Calculated properties

Task: estimate the r2SCAN+rVV10 with HSE06 band edges result for the tetragonal NbO2(101)/orthorhombic Si2CN4(100) interface.
Answer: valence band offset ΔE_v (positive if lower in the substrate) 0.82 eV and conduction band offset ΔE_c (positive if lower in the substrate) -3.43 eV

Task: estimate the r2SCAN+rVV10 with HSE06 band edges result for the hexagonal WSe2(0001)/tetragonal MgF2(101) interface.
Answer: valence band offset ΔE_v (positive if lower in the substrate) 5.54 eV and conduction band offset ΔE_c (positive if lower in the substrate) -2.68 eV

Task: estimate the r2SCAN+rVV10 with HSE06 band edges result for the tetragonal MgSiAs2(110)/tetragonal Si3Ge(210) [diamond structure (310)] interface.
Answer: valence band offset ΔE_v (positive if lower in the substrate) -0.85 eV and conduction band offset ΔE_c (positive if lower in the substrate) 0.09 eV

Q: What does r2SCAN+rVV10 with HSE06 band edges give for the cubic AlSb(110)/cubic AlP(110) interface?
A: The valence band offset ΔE_v (positive if lower in the substrate) is 1.16 eV and the conduction band offset ΔE_c (positive if lower in the substrate) is 0.45 eV.

Q: What does r2SCAN+rVV10 with HSE06 band edges give for P63mc InN(10-10) on Fd-3m Si(110) (remark: this method missed its lab check)?
A: The valence band offset ΔE_v (positive if lower in the substrate) is -1.10 eV and the conduction band offset ΔE_c (positive if lower in the substrate) is -1.53 eV.

Task: estimate the r2SCAN+rVV10 with dielectric-dependent hybrid r2SCAN band edges result for the tetragonal AgGaS2(103)/tetragonal CuInSe2(103) interface (remark: not checked against measurements).
Answer: valence band offset ΔE_v (positive if lower in the substrate) -0.93 eV and conduction band offset ΔE_c (positive if lower in the substrate) 0.95 eV

As measured, the interface of GaN with HfO2 has a valence band offset of 0.5 eV (GaN's edge is the higher, ALD film, XPS) and a conduction band offset of 1.5 eV (HfO2's edge is the higher, ALD film, XPS).
Task: estimate the r2SCAN+rVV10 with HSE06 band edges result for the cubic HfO2(111)/cubic GaN(110) interface.
Answer: valence band offset ΔE_v (positive if lower in the substrate) -1.10 eV and conduction band offset ΔE_c (positive if lower in the substrate) 1.33 eV

Task: estimate the r2SCAN+rVV10 with HSE06 band edges result for Fm-3m Na2Te(111) on R-3c Ga2O3(0001).
Answer: valence band offset ΔE_v (positive if lower in the substrate) 1.17 eV and conduction band offset ΔE_c (positive if lower in the substrate) -0.74 eV

Task: estimate the r2SCAN+rVV10 with HSE06 band edges result for the monoclinic LaNbO4(22-1)/rhombohedral InSe(0001) interface.
Answer: valence band offset ΔE_v (positive if lower in the substrate) -2.16 eV and conduction band offset ΔE_c (positive if lower in the substrate) 1.98 eV

Task: estimate the r2SCAN+rVV10 with HSE06 band edges result for the rhombohedral ZrCl2(0001)/tetragonal HgCdTe2(100) [zincblende (110)] interface.
Answer: valence band offset ΔE_v (positive if lower in the substrate) 0.70 eV and conduction band offset ΔE_c (positive if lower in the substrate) 1.63 eV

Q: What does r2SCAN+rVV10 with HSE06 band edges give for Cmcm YBO3(100) on Pm-3m Sr3BiN(110)?
A: The valence band offset ΔE_v (positive if lower in the substrate) is -4.07 eV and the conduction band offset ΔE_c (positive if lower in the substrate) is 2.32 eV.

Task: estimate the r2SCAN+rVV10 with HSE06 band edges result for I-42d CuGaTe2(110) on I-42d CdSnP2(110) (remark: not checked against measurements).
Answer: valence band offset ΔE_v (positive if lower in the substrate) 0.52 eV and conduction band offset ΔE_c (positive if lower in the substrate) 0.52 eV

Task: estimate the r2SCAN+rVV10 with HSE06 band edges result for the cubic GaAs(110)/triclinic Ca2V2O7(001) interface.
Answer: valence band offset ΔE_v (positive if lower in the substrate) 3.56 eV and conduction band offset ΔE_c (positive if lower in the substrate) 0.36 eV

Task: estimate the r2SCAN+rVV10 result for the cubic CuBr(110)/tetragonal AlInAs2(100) [zincblende (110)] interface, coincidence cell 3 (remark: this method missed its lab check).
Answer: valence band offset ΔE_v (positive if lower in the substrate) 0.24 eV and conduction band offset ΔE_c (positive if lower in the substrate) -0.02 eV

Task: estimate the r2SCAN+rVV10 result for the cubic CdS(110)/tetragonal CuAlTe2(110) interface, coincidence cell 4 (remark: this method missed its lab check).
Answer: valence band offset ΔE_v (positive if lower in the substrate) -1.42 eV and conduction band offset ΔE_c (positive if lower in the substrate) -1.47 eV

Q: What does r2SCAN+rVV10 with HSE06 band edges give for the cubic AlAs(100)/cubic BaS(100) interface?
A: The valence band offset ΔE_v (positive if lower in the substrate) is 0.01 eV and the conduction band offset ΔE_c (positive if lower in the substrate) is -1.07 eV.

Q: What does r2SCAN+rVV10 with HSE06 band edges give for F-43m BeSe(110) on Cmc21 Ca3Ti2O7(100)?
A: The valence band offset ΔE_v (positive if lower in the substrate) is 2.14 eV and the conduction band offset ΔE_c (positive if lower in the substrate) is 1.45 eV.

Q: What does r2SCAN+rVV10 with HSE06 band edges give for I-42d CuGaTe2(110) on P-4m2 InGaAs2(100) [zincblende (110)] (remark: not checked against measurements)?
A: The valence band offset ΔE_v (positive if lower in the substrate) is 0.11 eV and the conduction band offset ΔE_c (positive if lower in the substrate) is 0.75 eV.

Task: estimate the r2SCAN+rVV10 result for the tetragonal AgAlTe2(110)/tetragonal CdSnAs2(110) interface (remark: not checked against measurements).
Answer: valence band offset ΔE_v (positive if lower in the substrate) -0.11 eV and conduction band offset ΔE_c (positive if lower in the substrate) 1.47 eV

Task: estimate the r2SCAN+rVV10 with HSE06 band edges result for the orthorhombic Sb2S3(100)/rhombohedral Ba2NF(10-14) interface.
Answer: valence band offset ΔE_v (positive if lower in the substrate) -1.03 eV and conduction band offset ΔE_c (positive if lower in the substrate) -1.09 eV

Task: estimate the r2SCAN+rVV10 with HSE06 band edges result for the tetragonal CaZnF4(112)/cubic BeS(110) interface.
Answer: valence band offset ΔE_v (positive if lower in the substrate) -3.60 eV and conduction band offset ΔE_c (positive if lower in the substrate) 0.15 eV

Task: estimate the r2SCAN+rVV10 with HSE06 band edges result for the orthorhombic ScAlN2(110) [wurtzite (10-10)]/tetragonal LaSF(001) interface.
Answer: valence band offset ΔE_v (positive if lower in the substrate) 0.34 eV and conduction band offset ΔE_c (positive if lower in the substrate) 2.20 eV

Task: estimate the r2SCAN+rVV10 with HSE06 band edges result for the monoclinic Ba2ZnO3(001)/tetragonal AgAlS2(101) interface.
Answer: valence band offset ΔE_v (positive if lower in the substrate) -0.90 eV and conduction band offset ΔE_c (positive if lower in the substrate) 0.38 eV

Task: estimate the hybrid DFT (HSE06) result for F-43m ZnTe(100) on F-43m InP(100), fit 2.
Answer: valence band offset ΔE_v (positive if lower in the substrate) 0.65 eV